Computed values

compound; space group; method; result
AlCuGaMn; #47; DFT (r2SCAN); "abs. cross section per particle volume (small sphere in water, 400–700 nm) 17 μm²/μm³; abs. cross section per particle volume (small sphere in water, 700–1350 nm) 6.8 μm²/μm³"
CuMg2O8P2; #2; r2SCAN shifted to the HSE06 gap; "principal index of refraction at λ = 589 nm with vibration direction 17° from c 1.60; refractive index at 589 nm for light polarized at 23° to b 1.69; refractive index for 589 nm light polarised at an angle of 29° to the a-axis 1.71"